r²SCAN gives Sc3CuZn3Si2 (P-62m) a D_calc of 5.149 g cm⁻³, a mean distance to the closest neighbouring atom of 2.580 Å, a lattice parameter along the a axis of 6.439 Å, a unit-cell parameter c of 4.048 Å and an average of the 9 shortest interatomic distances from the Cu site of 2.602 Å.
r²SCAN predicts that MgCd3Rh4Ge2 (Cm, No. 8) has a D_calc of 8.755 g cm⁻³, a mean distance to the closest neighbouring atom of 2.553 Å, a lattice parameter along the a axis of 9.032 Å, a length of lattice vector b of 5.670 Å, a unit-cell parameter c of 7.460 Å and an angle β between the conventional lattice vectors a and c of 114.2 °.
r²SCAN gives TiZrCrRu (P4mm, No. 99) a D_calc of 7.562 g cm⁻³, a mean distance to the closest neighbouring atom of 2.717 Å, a lattice parameter along the a axis of 3.156 Å, a unit-cell parameter c of 6.441 Å and an average of the 8 shortest interatomic distances from the Ti site of 2.695 Å.
r²SCAN gives Cr2In (I4/mmm, No. 139) a D_calc of 8.434 g cm⁻³, a mean distance to the closest neighbouring atom of 2.528 Å, a lattice parameter along the a axis of 3.021 Å, a unit-cell parameter c of 9.441 Å and an average of the 4 shortest interatomic distances from the Cr site of 2.386 Å.
HSE06 gives SrGeSe2 (Cm) a D_calc of 4.607 g cm⁻³, a mean distance to the closest neighbouring atom of 2.664 Å, a lattice parameter along the a axis of 6.155 Å, a length of lattice vector b of 6.054 Å, a unit-cell parameter c of 6.156 Å and an angle β between the conventional lattice vectors a and c of 90.57 °.
r²SCAN predicts that BaPbNb2N2O4 (I4mm) has a D_calc of 7.082 g cm⁻³, a mean distance to the closest neighbouring atom of 2.073 Å, a lattice parameter along the a axis of 5.643 Å, a unit-cell parameter c of 9.166 Å, an average distance between Pb and its 10 nearest neighbours of 2.903 Å and an average distance between Ba and its 10 nearest neighbours of 2.924 Å.
HSE06 predicts that PbCd3S4 (Cm, No. 8) has a D_calc of 5.271 g cm⁻³, a mean distance to the closest neighbouring atom of 2.564 Å, a lattice parameter along the a axis of 15.10 Å, a length of lattice vector b of 4.258 Å, a unit-cell parameter c of 6.971 Å and an angle β between the conventional lattice vectors a and c of 109.0 °.
r²SCAN predicts that NbMo2Pt (P42/mmc, No. 131) has a D_calc of 12.42 g cm⁻³, a mean distance to the closest neighbouring atom of 2.594 Å, a lattice parameter along the a axis of 5.031 Å, a unit-cell parameter c of 5.071 Å and an average of the 14 shortest interatomic distances from the Nb site of 2.930 Å.
r²SCAN predicts that YPt2Ag (I4/mmm, No. 139) has a D_calc of 13.45 g cm⁻³, a mean distance to the closest neighbouring atom of 2.922 Å, a lattice parameter along the a axis of 4.251 Å, a unit-cell parameter c of 8.020 Å and an average of the 12 shortest interatomic distances from the Ag site of 2.950 Å.
r²SCAN predicts that Lu4Si3GeO14 (Pm, No. 6) has a D_calc of 6.525 g cm⁻³, a mean distance to the closest neighbouring atom of 1.737 Å, a lattice parameter along the a axis of 5.042 Å, a length of lattice vector b of 7.930 Å, a unit-cell parameter c of 7.311 Å and an angle β between the conventional lattice vectors a and c of 109.8 °.
GGA-PBEsol predicts that CoFe7 (Fm-3m, No. 225) (remark: doubtful) has a D_calc of 9.326 g cm⁻³, a mean distance to the closest neighbouring atom of 2.419 Å, a lattice parameter along the a axis of 6.843 Å and an average of the 12 shortest interatomic distances from the Fe site of 2.419 Å.
r²SCAN gives ZnGeSb (P-3m1, No. 164) a D_calc of 5.360 g cm⁻³, a mean distance to the closest neighbouring atom of 2.579 Å, a lattice parameter along the a axis of 4.396 Å, a unit-cell parameter c of 9.617 Å and an average of the 4 shortest interatomic distances from the Zn site of 2.682 Å.
r²SCAN predicts that TiVCo2Bi2 (P-4m2) (remark: doubtful) has a D_calc of 9.812 g cm⁻³, a mean distance to the closest neighbouring atom of 2.593 Å, a lattice parameter along the a axis of 4.232 Å, a unit-cell parameter c of 5.998 Å and an average of the 4 shortest interatomic distances from the Bi site of 2.593 Å.
r²SCAN gives CsCa2TaO5 (Immm, No. 71) a D_calc of 5.814 g cm⁻³, a mean distance to the closest neighbouring atom of 2.187 Å, a lattice parameter along the a axis of 4.032 Å, a length of lattice vector b of 6.227 Å, a unit-cell parameter c of 10.78 Å and an average of the 10 shortest interatomic distances from the Cs site of 3.086 Å.
r²SCAN predicts that TiNbN2 (Pmm2) has a D_calc of 6.806 g cm⁻³, a mean distance to the closest neighbouring atom of 2.176 Å, a lattice parameter along the a axis of 2.781 Å, a length of lattice vector b of 2.920 Å, a unit-cell parameter c of 5.070 Å and an average of the 6 shortest interatomic distances from the Ti site of 2.172 Å.
r²SCAN+rVV10 predicts that GeAs2S2Te2 (R3m, No. 160) has a D_calc of 5.325 g cm⁻³, a mean distance to the closest neighbouring atom of 2.677 Å, a lattice parameter along the a axis of 3.861 Å, a unit-cell parameter c of 39.27 Å and an average of the 6 shortest interatomic distances from the As site of 2.695 Å.
GGA-PBEsol predicts that SrP (P-6m2) has a D_calc of 3.574 g cm⁻³, a mean distance to the closest neighbouring atom of 2.724 Å, a lattice parameter along the a axis of 4.708 Å, a unit-cell parameter c of 5.740 Å and an average of the 6 shortest interatomic distances from the Sr site of 3.082 Å.
GGA-PBEsol predicts that Ti3Ir2Ga3 (P-62m, No. 189) has a D_calc of 9.893 g cm⁻³, a mean distance to the closest neighbouring atom of 2.643 Å, a lattice parameter along the a axis of 6.974 Å, a unit-cell parameter c of 2.937 Å and an average of the 10 shortest interatomic distances from the Ga site of 2.837 Å.
GGA-PBEsol predicts that CsMg2Cl5 (C2, No. 5) has a D_calc of 2.345 g cm⁻³, a mean distance to the closest neighbouring atom of 2.464 Å, a lattice parameter along the a axis of 10.68 Å, a length of lattice vector b of 5.970 Å, a unit-cell parameter c of 8.009 Å and an angle β between the conventional lattice vectors a and c of 95.90 °.
r²SCAN predicts that Sr6Te4SSe (C2/m) has a D_calc of 4.560 g cm⁻³, a mean distance to the closest neighbouring atom of 3.190 Å, a lattice parameter along the a axis of 8.005 Å, a length of lattice vector b of 13.88 Å, a unit-cell parameter c of 8.004 Å and an angle β between the conventional lattice vectors a and c of 110.0 °.
r²SCAN gives LiCuHfBr6 (R3, No. 146) a D_calc of 4.764 g cm⁻³, a mean distance to the closest neighbouring atom of 2.485 Å, a lattice parameter along the a axis of 6.733 Å, a unit-cell parameter c of 19.40 Å, an average distance between Cu and its 3 nearest neighbours of 2.371 Å and an average distance between Li and its 3 nearest neighbours of 2.693 Å.
r²SCAN predicts that Zr5VAu2 (P-4m2, No. 115) (remark: not the ground state) has a D_calc of 9.320 g cm⁻³, a mean distance to the closest neighbouring atom of 2.779 Å, a lattice parameter along the a axis of 5.411 Å, a unit-cell parameter c of 5.482 Å, an average distance between V and its 14 nearest neighbours of 3.147 Å and an average distance between Zr and its 14 nearest neighbours of 3.161 Å.
r²SCAN predicts that CsAgO2 (C2/c) has a D_calc of 4.609 g cm⁻³, a mean distance to the closest neighbouring atom of 2.255 Å, a lattice parameter along the a axis of 7.148 Å, a length of lattice vector b of 9.880 Å, a unit-cell parameter c of 5.826 Å and an angle β between the conventional lattice vectors a and c of 107.2 °.
r²SCAN predicts that dimolybdenum carbide (P-31m, No. 162) has a D_calc of 9.072 g cm⁻³, a mean distance to the closest neighbouring atom of 2.103 Å, a lattice parameter along the a axis of 5.217 Å, a unit-cell parameter c of 4.750 Å and an average of the 3 shortest interatomic distances from the Mo site of 2.107 Å. Measurements on Mo2C (hexagonal (L'3), P63/mmc) find a density of 9.2 g/cm³ (X-ray density).